Calculated properties

When tetragonal DyMgSn (space group I4/mmm, #139) is calculated with r2SCAN, the Fermi-level DOS projected onto Dy 5d orbitals (per eV per Dy atom) is 0.60, the Fermi-level DOS projected onto Sn 5s orbitals (per eV per Sn atom) is 0.011 and the Fermi-level DOS projected onto Sn 5p orbitals (per eV per Sn atom) is 0.23.